Calculated properties

dissociation of adsorbed SiI(CH3)3 into adsorbed Si(CH3)3 and I on Cu(111) / rev-vdW-DF2 (remark: this method missed its lab check) / intrinsic activation energy of the surface step, from the adsorbed reactant: 0.70 eV / saddle-point energy with respect to the gaseous reactant: 0.03 eV
a-Si3N4 with an areal density of 4.3 per nm² for NH2 and 4.3 per nm² for NH, reaction [C2H3O2]* + Ti(NMe2)4 → NMe2* + [C2H3O2]Ti(NMe2)3 (Ti(NMe2)4 = tetrakis(dimethylamido)titanium) at a full inhibitor layer of acetic acid (bound by AcOH + NH2* → C2H3O2* + NH3; 4.3 per nm²), 1.16 nm² slab cell, gas phase at 10 Pa / transition-state theory on optB88-vdW//r2SCAN+rVV10 (remark: not checked against measurements; its edge-sharing tetrahedra may be unusually reactive; one patch of a glass that a learned potential made; the slab has a lower form; with estimated vibrations) / log10 of the net rate per site in s⁻¹ at 150 °C, for this reaction in the absence of competing ones: -28.4 / log10 of the net rate per site in s⁻¹ at 250 °C, for this reaction in the absence of competing ones: -23.9 / log10 of the net rate per site in s⁻¹ at 350 °C, for this reaction in the absence of competing ones: -20.8
orthorhombic dinickel silicide, monocrystalline, zero surface specularity, mean over crystallographic orientations / r2SCAN + a Boltzmann size-effect model (remark: not checked against measurements; its bulk resistivity comes from a calculation that missed its lab check) / ρ(295 K) of a square wire, w = h = 5 nm: 41.8 micro-ohm cm / ρ(295 K) of a square wire, w = h = 10 nm: 29.7 micro-ohm cm / ρ(295 K) of a square wire, w = h = 20 nm: 23.7 micro-ohm cm / ρ(295 K) of a square wire, w = h = 50 nm: 20.2 micro-ohm cm
gaseous Os(OH)3⁺, triplet, cation of: trihydroxoosmium / PBE0-D3(BJ)//ωB97X-D3(BJ) (remark: the singlet is spin-contaminated, so the true gap is probably about twice this) / singlet–triplet electronic energy gap (E_S − E_T): 0.36 eV
adsorbate-free Rh(111), reaction C5H5* + H* → CpH (ligand's removal by adsorbed hydrogen; following CpH → C5H5* + H*), 0.99 nm² surface cell / rev-vdW-DF2//r2SCAN+rVV10 (remark: not checked against measurements; its electronic state is in doubt; r2SCAN+rVV10's magnetism here may be an artefact) / reaction energy including product desorption: 2.89 eV / ΔE_r to the adsorbed product state, prior to desorption: 0.66 eV / energy required to desorb the gaseous product: 2.23 eV
Co at the (10-12)[1-210] symmetric tilt grain boundary in hcp Ru, substituting for Ru, 5.84 solute atoms per nm² / DFT (PBEsol) (remark: the functionals differ on the solute's moment) / magnetic moment at the Co solute site: 0.86 μ_B
reaction Ti(NH2)(Cp)* + H* → Ti(NH2)* + CpH* on N/Ti-terminated TiN(100) / harmonic transition-state theory on RPBE//rev-vdW-DF2 (remark: a lower minimum lies just before the saddle; only an estimate, as no saddle converged) / log10 of the forward rate constant in s⁻¹ at 200 °C, per site at unit coverages: -13.7 / log10 of the forward rate constant in s⁻¹ at 300 °C, per site at unit coverages: -8.9 / log10 of the forward rate constant in s⁻¹ at 400 °C, per site at unit coverages: -5.6
amorphous SiO2 with 4.1 OH/nm², reaction Mo(CO)6 → Mo(CO)5* + CO at a full inhibitor layer of trimethoxy(phenyl)silane (bound by SiPh(OMe)3 + H* → SiC8H11O2* + CH4O; 2.1 per nm²), 1.45 nm² slab cell, gas phase at 10 Pa / transition-state theory on HSE06-D3(BJ)//r2SCAN+rVV10 (remark: not checked against measurements; from a constrained structure, not a true saddle; one patch of a glass that a learned potential made; the slab has a lower form; with estimated vibrations) / log10 of the surface reaction rate constant relative to the adsorbed state, k in s⁻¹, T = 250 °C: -7.8
h-BN in P63/mmc, vacancy of B, at the measured lattice, charge -2, spin 1/2, about Cs symmetry, nucleus: B with 3 N at 1.40 to 1.49 Å, 1.4 Å from the atom with the most spin, mean of 2 alike / HSE06 hybrid DFT / C_Q(¹¹B): 3.45 MHz / η_EFG: 0.42 / Voronoi spin population of the atom: 0.011 electrons / s contribution to the site's PAW-sphere spin magnetisation: 0.002 electrons / p-projected spin magnetization within the atom's PAW sphere: 0.003 electrons
the reaction AlH3* + CuCl* → AlH3Cl* + Cu* on Al-terminated θ-CuAl2(001) / harmonic transition-state theory on r2SCAN+rVV10//rev-vdW-DF2 (remark: the same calculation in rev-vdW-DF2 missed its lab check on barriers; the surface itself rearranges; the saddle is only one stage's, and another may be higher; DFT didn't follow the whole path) / lg(k_rev/s⁻¹) at 300 °C, site-normalised, unit coverages: 8.0
H-covered diamond(111), neutral Sn atom on C's site, 0.88 nm² supercell / r2SCAN+rVV10 (remark: includes a rearrangement of the surface; its k-points omit Γ, so the gap may be too wide) / calculated gap of the thin slab with its surface states (with Sn in the top atomic layer): 2.71 eV / calculated gap of the thin slab with its surface states (with Sn in the second atomic layer): 2.93 eV
imidazole adsorbed on bare monoclinic WO3(001), molecularly adsorbed at 0.92 per nm² / rev-vdW-DF2//r2SCAN+rVV10 / adsorbate binding energy E_b (more negative = stronger binding): -1.49 eV
amorphous indium gallium zinc oxide with an atomic ratio of In:Ga:Zn = 1:2:1, O atom (bonded to 2 In and 1 Ga; 3.06 Å from the defect) at an O vacancy holding one H (charge -1; as H on metal; the missing O was bonded to 1 In and 2 Ga; nearest metals In at 1.6 Å, Ga at 1.7 Å, Ga at 2.0 Å, Zn at 3.4 Å and In at 3.8 Å) / r2SCAN meta-GGA (remark: such values missed their lab check; a learned potential made the glass; metals trap two of the electrons, and in HSE06 such forms are almost never as stable as charge +1) / C_Q(¹⁷O): 3.77 MHz / quadrupolar asymmetry: 0.18
pristine α-Al2O3(0001), Al atom (in C4H10AlO; bonded to O and C, and to 3 O of the surface) of reacted AlMe2(OiPr) (split into C4H10AlO (on Al and O) and CH3 (on Al)), θ = 0.73 nm⁻² / HSE06 ΔSCF on r2SCAN+rVV10 geometries (remark: its lab check passed, but had no case like this; other products may be lower) / XPS chemical shift of Al 2p3/2 from the substrate component: 1.38 eV
dissociative electron attachment to gas-phase ReO3H yielding ReO3⁻ + H / PBE0-D3(BJ)//ωB97X-D3(BJ) (remark: not checked against measurements) / thermochemical threshold at 0 K: 0.00 eV
gaseous Ni(dmamp)⁻, triplet, anion of: (1-dimethylamino-2-methyl-2-propoxo)nickel / B2GP-PLYP-D3(BJ)//ωB97X-D3(BJ) (remark: the singlet is spin-contaminated, so the true gap is probably about twice this; a ground state's spin is unsure; an electronic state is unsure) / singlet–triplet electronic energy gap (E_S − E_T): -0.69 eV
amorphous indium gallium zinc oxide with an atomic ratio of In:Ga:Zn = 2:1:2, O atom (neighbours Ga at 1.85 Å (which has 4 O), Zn at 1.99 Å (5 O), In at 2.19 Å (6 O)), undefected host, quenched structure no. 3, broadening width 1 eV, energies corrected to reproduce the experimental peak in ZnO / r2SCAN with half a core hole (remark: such values missed their lab check; a learned potential made the glass) / leading-edge position of the O K-edge XAS at σ_abs = 0.25 Mb: 531.78 eV / center of gravity of the O K-edge absorption from 528 to 548 eV: 538.70 eV / 1st peak energy in O K-XANES (of 2 peaks): 536.0 eV / position of the 2nd of 2 oxygen K-edge absorption peaks: 545.4 eV
the gas-phase dissociation NbO2Cl⁺ → NbO2⁺ + Cl / ωB97M-V//ωB97X-D3(BJ) (remark: not checked against measurements) / dissociation energy (T = 0 K): 1.81 eV
HNEtMe adsorbed on bare NiAl(110), coverage 1.08 per nm², intact / vdW-DF2 / shortest N_ads–Al_surf bond distance: 2.20 Å
initial complex formed by Al(CH3)2Cl and SiH2Cl2 en route to Al(SiHCl2)(CH3)Cl and CH4 via gas-phase silylation, singlet spin state / r2SCAN-D4//ωB97X-D3(BJ) (remark: not checked against measurements) / H_rel (298 K, separated reactants as zero): -30.6 kJ mol⁻¹
gas-phase oxidative-addition pathway from Ni(CO)3 + H2O to NiH(OH)(CO)3 / r2SCAN-D4 on a saddle from the learned potential OrbMol-v2 (remark: not checked against measurements; DFT didn't confirm this saddle) / singlet transition-state energy without ZPE relative to the free reactants: 166.2 kJ mol⁻¹
TiI4* on Si-terminated C54-TiSi2(111) / optB88-vdW//rev-vdW-DF2 (remark: the same calculation in rev-vdW-DF2 missed its lab check; some starts fell apart, so it may be short-lived) / adsorption energy ΔE_ads (exothermic negative): -1.44 eV / reaction energy of formation from solid titanium, gaseous HI and gaseous H2: -6.18 eV
amorphous indium gallium zinc oxide with an atomic ratio of In:Ga:Zn = 3:2:1, Ga atom (bonded to 4 O; 3.37 Å from the defect) at an O vacancy (charge +2; the missing O was bonded to 2 In and 1 Zn; nearest metals In at 2.3 Å, In at 2.6 Å, Zn at 2.8 Å, Ga at 2.9 Å and Ga at 3.4 Å) / LAK on r2SCAN geometries (remark: such values missed their lab check; a learned potential made the glass; the sign means little, as η is near 1) / gallium-71 quadrupolar coupling C_Q: 8.4 MHz
the gas-phase ion-pair formation e⁻ + Sn(NEtMe)3 → Sn(NEtMe)2⁻ + NEtMe⁺ (rearranged) + e⁻ / PBE0-D3(BJ)//ωB97X-D3(BJ) (remark: not checked against measurements) / thermochemical threshold at 0 K: 5.54 eV
anatase-phase TiO2 in which 1 Al and 1 Ta replace Ti atoms in a cell of 8 formula units, lowest-energy arrangement identified, zero stress, space group P-42m, ideal anatase setting with a ≤ b, monodomain, clamped (constant-strain) response at 0 K / DFT-LDA (remark: the same calculation in r2SCAN+rVV10 missed its lab check) / avg. static dielectric constant κ: 34.6 / static dielectric constant ε_0 in the a direction: 40.6 / static permittivity ε_b: 40.6 / static dielectric constant along c: 22.8
elementary step Ir(cyclo[CCHCHCHCH])(CH2CHCHCH2)(ads) → Ir(CH2CHCHCH2)(ads) + cyclo[CCHCHCHCH](ads) on the Ir(111) surface / harmonic transition-state theory on rev-vdW-DF2 (remark: this method missed its lab check on barriers; the saddle has no imaginary mode on a rigid slab) / log10 of the forward rate constant in s⁻¹ at 200 °C: 1.1 / log10 of the forward rate constant in s⁻¹ at 300 °C: 3.3 / log10 of the forward rate constant in s⁻¹ at 400 °C: 4.8 / lg(k_rev/s⁻¹) at 300 °C, site-normalised, unit coverages: 8.8
AlN in P63mc, Al vacancy at the threading mixed (a+c) dislocation, Burgers vector 1/3⟨11-23⟩, line along [0001], glide plane (1-100), lowest core structure found, one defect per 10.0 Å of line / HSE06 on r2SCAN geometries (remark: not checked against measurements) / charge transition level ε(-1/-2) in the bulk, relative to the VBM: 2.35 eV / charge transition level ε(-2/-3) in the bulk, relative to the VBM: 2.93 eV
amorphous indium gallium zinc oxide with an atomic ratio of In:Ga:Zn = 4:1:1, H atom (neighbours In at 1.78 Å (which has 5 O); nearest O at 2.70 and 2.72 Å) at an O vacancy holding one H (charge 0; as H on metal; the missing O was bonded to 2 In, 1 Ga and 1 Zn; nearest metals Zn at 2.0 Å, In at 2.3 Å, In at 2.3 Å, Ga at 2.3 Å and Ga at 3.3 Å) / LAK on r2SCAN geometries (remark: a learned potential made the glass; it may ionize in a larger cell; this form is never the stable one in HSE06) / atomic s spin population ρ_s in the PAW sphere: 0.006 electrons
monoclinic ZrO2 in P21/c, Cl on O's site, charge +1, on the O site with 3 Zr at 2.05 to 2.16 Å / r2SCAN meta-GGA (remark: such values missed their lab check) / O 1s E_B(defective) − E_B(pristine) in the initial-state picture for an atom 4.4 Å from the defect centre: 0.50 eV / O 1s E_B(defective) − E_B(pristine) in the initial-state picture for an atom 4.5 Å from the defect centre: 0.32 eV
gaseous Cr(CO)4, name: tetracarbonylchromium / B2GP-PLYP-D3(BJ)//ωB97X-D3(BJ) / singlet–quintet electronic energy gap (E_quintet − E_singlet): 1.63 eV
polar o-Hf0.5Zr0.5O2 co-doped with cation-site Al (3.12%) and anion-site F (1.56%), σ = 0, Zr16Hf15AlO63F SQS (one configuration), homogeneous P reversal through Pbcm, O anions traversing the metal planes / r2SCAN meta-GGA (remark: not checked against measurements) / energy barrier for polarization reversal: 155.3 meV per formula unit / energy of the polarization-reversed state with respect to the starting state, for a fixed dopant arrangement: 1.1 meV per formula unit / spontaneous polarization P_s (half the switched charge along c): 70.8 μC cm⁻²
HfCo2Si2 in I4/mmm / TASK (remark: not checked against measurements) / Fermi surface area (both spin channels included): 23.9 Å⁻² / average Fermi velocity: 5.58 ×10⁵ m/s / N(E_F): 0.382 states/(eV atom)